First-principles data

When orthorhombic Sr2SiO4 (strontium orthosilicate) [Fddd, orthorhombic] is calculated with r²SCAN, the pressure derivative of the band gap is 51.4 meV/GPa, the calculated hydrostatic deformation potential of the gap (dE_g/dlnV) is -4.67 eV, the calculated direct-gap volume deformation potential aV is -4.87 eV and the bulk modulus B is 90.9 GPa.
We ran r²SCAN on orthorhombic CaZrO3 (calcium zirconate) [Pbam, orthorhombic] and found that its pressure derivative of the band gap is 21.1 meV/GPa, its calculated hydrostatic deformation potential of the gap (dE_g/dlnV) is -3.42 eV, its calculated direct-gap volume deformation potential aV is -3.47 eV and its bulk modulus B is 162 GPa. In the lab, CaZrO3 (GdFeO3-type perovskite, Pnma) shows a bulk modulus of 154 GPa (isothermal, from high-pressure compression).
When tetragonal Ba3Zr2S7 [I4/mmm, tetragonal] is calculated with r²SCAN+rVV10, the pressure derivative of the band gap is -24.8 meV/GPa, the calculated hydrostatic deformation potential of the gap (dE_g/dlnV) is 1.66 eV, the calculated direct-gap volume deformation potential aV is 2.28 eV and the bulk modulus B is 67.1 GPa.
When cubic Zr3SnO8 [P-43m, cubic] is calculated with r²SCAN, the pressure derivative of the band gap is 20.9 meV/GPa, the calculated hydrostatic deformation potential of the gap (dE_g/dlnV) is -4.75 eV, the calculated direct-gap volume deformation potential aV is -5.21 eV and the bulk modulus B is 228 GPa.
We ran r²SCAN+U on Co3(SeO3)3·H2O [P-1] and found that its pressure derivative of the band gap is -40.8 meV/GPa, its calculated hydrostatic deformation potential of the gap (dE_g/dlnV) is 1.56 eV, its calculated direct-gap volume deformation potential aV is 1.31 eV, its d ln M/d ln V is 0.02 and its bulk modulus B is 38.3 GPa.
We ran r²SCAN+U on monoclinic SrCoSeO6 [C2, monoclinic] and found that its pressure derivative of the band gap is -8.6 meV/GPa, its calculated hydrostatic deformation potential of the gap (dE_g/dlnV) is 0.98 eV, its calculated direct-gap volume deformation potential aV is 0.98 eV, its d ln M/d ln V is 0.73 and its bulk modulus B is 114 GPa.
When orthorhombic MnInGaO4 [Imma, orthorhombic] is calculated with r²SCAN+U, the pressure derivative of the band gap is 11.5 meV/GPa, the calculated hydrostatic deformation potential of the gap (dE_g/dlnV) is -2.03 eV, the calculated direct-gap volume deformation potential aV is -2.03 eV, the d ln M/d ln V is 0.09 and the bulk modulus B is 175 GPa.
We ran r²SCAN+rVV10 on tetragonal SrGe2As2 [P42mc, tetragonal] and found that its pressure derivative of the band gap is -22.3 meV/GPa, its calculated hydrostatic deformation potential of the gap (dE_g/dlnV) is 1.19 eV, its calculated direct-gap volume deformation potential aV is 3.34 eV and its bulk modulus B is 53.3 GPa.
We ran r²SCAN+rVV10 on Sr2AgN [R-3m] and found that its pressure derivative of the band gap is 9.9 meV/GPa, its calculated hydrostatic deformation potential of the gap (dE_g/dlnV) is -0.41 eV, its calculated direct-gap volume deformation potential aV is 2.71 eV and its bulk modulus B is 41.8 GPa.
When In3AlN4 [Cm] is calculated with r²SCAN, the pressure derivative of the band gap is 20.9 meV/GPa, the calculated hydrostatic deformation potential of the gap (dE_g/dlnV) is -3.21 eV, the calculated direct-gap volume deformation potential aV is -3.21 eV and the bulk modulus B is 154 GPa. Experimentally, In0.75Al0.25N (alloy, P63mc) has a pressure slope of the gap of 35 meV/GPa (approximate value).
When Tl3TaSe3S [R3m] is calculated with r²SCAN+rVV10, the pressure derivative of the band gap is -131 meV/GPa, the calculated hydrostatic deformation potential of the gap (dE_g/dlnV) is 3.45 eV, the calculated direct-gap volume deformation potential aV is 3.45 eV and the bulk modulus B is 26.3 GPa.
We ran r²SCAN on BiRuSe [P21/c] and found that its pressure derivative of the band gap is 10.7 meV/GPa, its calculated hydrostatic deformation potential of the gap (dE_g/dlnV) is -1.26 eV, its calculated direct-gap volume deformation potential aV is -1.58 eV and its bulk modulus B is 117 GPa.
We ran r²SCAN on 27R-silicon carbide [R3m, rhombohedral] and found that its pressure derivative of the band gap is 1.0 meV/GPa, its calculated hydrostatic deformation potential of the gap (dE_g/dlnV) is -0.22 eV, its calculated direct-gap volume deformation potential aV is -0.49 eV and its bulk modulus B is 228 GPa. When SiC (3C, F-43m) is measured, the pressure slope of the gap is -3.4 meV/GPa (from re-analysis of measured pressure data). When SiC (β (3C), F-43m) is measured, the bulk modulus is 225 GPa (298 K, from elastic constants).
We ran r²SCAN on monoclinic RuAsTe [P21/c, monoclinic] and found that its pressure derivative of the band gap is 18.6 meV/GPa, its calculated hydrostatic deformation potential of the gap (dE_g/dlnV) is -2.42 eV and its bulk modulus B is 130 GPa.
We ran r²SCAN on LaY(PO4)2 [P-3m1] and found that its pressure derivative of the band gap is 62.3 meV/GPa, its calculated hydrostatic deformation potential of the gap (dE_g/dlnV) is -6.88 eV, its calculated direct-gap volume deformation potential aV is -6.95 eV and its bulk modulus B is 110 GPa.
When trigonal ZnIrTeO6 [P-31c, trigonal] is calculated with r²SCAN, the pressure derivative of the band gap is -9.4 meV/GPa, the calculated hydrostatic deformation potential of the gap (dE_g/dlnV) is 1.26 eV, the calculated direct-gap volume deformation potential aV is 1.18 eV, the d ln M/d ln V is 0.33 and the bulk modulus B is 135 GPa.
We ran r²SCAN on Al2Sn2S5 [Pna21] and found that its pressure derivative of the band gap is -116 meV/GPa, its calculated hydrostatic deformation potential of the gap (dE_g/dlnV) is 3.06 eV, its calculated direct-gap volume deformation potential aV is 3.57 eV and its bulk modulus B is 26.3 GPa.
When rhombohedral CoAl2Se4 [R-3m, rhombohedral] is calculated with r²SCAN+rVV10, the pressure derivative of the band gap is -43.9 meV/GPa, the calculated hydrostatic deformation potential of the gap (dE_g/dlnV) is 1.56 eV, the calculated direct-gap volume deformation potential aV is 1.52 eV, the d ln M/d ln V is 0.12 and the bulk modulus B is 35.4 GPa.
We ran r²SCAN on pyrite-type nickel disulfide [Pa-3, cubic] and found that its pressure derivative of the band gap is -27.9 meV/GPa, its calculated hydrostatic deformation potential of the gap (dE_g/dlnV) is 2.62 eV, its calculated direct-gap volume deformation potential aV is 2.15 eV, its d ln M/d ln V is 0.42 and its bulk modulus B is 93.8 GPa. Experimentally, it has a bulk modulus of 109 GPa (vaesite, linear P-V fit to 4 GPa, static compression).
When PbFe3(P2O7)2 [P21/c] is calculated with r²SCAN+U, the pressure derivative of the band gap is -15.8 meV/GPa, the calculated hydrostatic deformation potential of the gap (dE_g/dlnV) is 1.51 eV, the calculated direct-gap volume deformation potential aV is 1.33 eV, the d ln M/d ln V is 0.01 and the bulk modulus B is 95.6 GPa.
When monoclinic V(CO3)2 (vanadium(IV) carbonate) [P21/c, monoclinic] is calculated with r²SCAN+U, the pressure derivative of the band gap is -62.3 meV/GPa, the calculated hydrostatic deformation potential of the gap (dE_g/dlnV) is 1.00 eV, the calculated direct-gap volume deformation potential aV is 0.71 eV, the d ln M/d ln V is 0.09 and the bulk modulus B is 16.1 GPa.
We ran r²SCAN on SrCaCu2O4 [Amm2] and found that its pressure derivative of the band gap is -3.4 meV/GPa, its calculated hydrostatic deformation potential of the gap (dE_g/dlnV) is 0.32 eV, its calculated direct-gap volume deformation potential aV is 0.25 eV, its d ln M/d ln V is 0.01 and its bulk modulus B is 95.5 GPa.
We ran r²SCAN+rVV10 on tetragonal HgIn2Se4 (mercury indium selenide) [I-4, tetragonal] and found that its pressure derivative of the band gap is -6.7 meV/GPa, its calculated hydrostatic deformation potential of the gap (dE_g/dlnV) is 0.23 eV, its calculated direct-gap volume deformation potential aV is 0.23 eV and its bulk modulus B is 33.8 GPa.
When monoclinic Ba2InBiO [P21/m, monoclinic] is calculated with r²SCAN+rVV10, the pressure derivative of the band gap is -60.8 meV/GPa, the calculated hydrostatic deformation potential of the gap (dE_g/dlnV) is 2.02 eV, the calculated direct-gap volume deformation potential aV is 1.88 eV and the bulk modulus B is 33.2 GPa.
We ran r²SCAN+U on monoclinic Mn3OF5 [C2/m, monoclinic] and found that its pressure derivative of the band gap is -39.0 meV/GPa, its calculated hydrostatic deformation potential of the gap (dE_g/dlnV) is 3.82 eV, its calculated direct-gap volume deformation potential aV is 3.56 eV, its d ln M/d ln V is 0.08 and its bulk modulus B is 98.0 GPa.
We ran r²SCAN+rVV10 on tetragonal BaLa2Se4 [I-42d, tetragonal] and found that its pressure derivative of the band gap is -16.3 meV/GPa, its calculated hydrostatic deformation potential of the gap (dE_g/dlnV) is 0.95 eV, its calculated direct-gap volume deformation potential aV is 0.58 eV and its bulk modulus B is 58.4 GPa.
We ran r²SCAN on monoclinic SrPO3F (strontium monofluorophosphate) [P21/c, monoclinic] and found that its pressure derivative of the band gap is 94.5 meV/GPa, its calculated hydrostatic deformation potential of the gap (dE_g/dlnV) is -5.28 eV, its calculated direct-gap volume deformation potential aV is -5.59 eV and its bulk modulus B is 55.9 GPa.
We ran r²SCAN on cubic TiFeIrAl [F-43m, cubic] and found that its pressure derivative of the band gap is 3.9 meV/GPa, its calculated hydrostatic deformation potential of the gap (dE_g/dlnV) is -0.91 eV, its calculated direct-gap volume deformation potential aV is -1.03 eV and its bulk modulus B is 230 GPa.
We ran r²SCAN on rhombohedral AgIn(SeO4)2 [R-3, rhombohedral] and found that its pressure derivative of the band gap is -15.5 meV/GPa, its calculated hydrostatic deformation potential of the gap (dE_g/dlnV) is 0.62 eV, its calculated direct-gap volume deformation potential aV is 0.60 eV and its bulk modulus B is 40.1 GPa.
When trigonal KCrVCl6 [P-31c, trigonal] is calculated with r²SCAN+U+rVV10, the pressure derivative of the band gap is 2.6 meV/GPa, the calculated hydrostatic deformation potential of the gap (dE_g/dlnV) is -0.06 eV, the calculated direct-gap volume deformation potential aV is -0.06 eV, the d ln M/d ln V is 0.04 and the bulk modulus B is 21.4 GPa.
We ran r²SCAN+U on rock-salt MnO [Fm-3m] and found that its pressure derivative of the band gap is 21.6 meV/GPa, its calculated hydrostatic deformation potential of the gap (dE_g/dlnV) is -3.47 eV, its calculated direct-gap volume deformation potential aV is -4.53 eV, its d ln M/d ln V is 0.13 and its bulk modulus B is 160 GPa. Measurements on MnO (Fm-3m) find a bulk modulus of 147.27 GPa (rock salt, 296 K, adiabatic, pulse ultrasonics).
When monoclinic Pr3ReO8 [P21/c, monoclinic] is calculated with r²SCAN (remark: 4f levels left out), the pressure derivative of the band gap is -12.3 meV/GPa, the calculated hydrostatic deformation potential of the gap (dE_g/dlnV) is 1.69 eV, the calculated direct-gap volume deformation potential aV is 1.86 eV and the bulk modulus B is 137 GPa.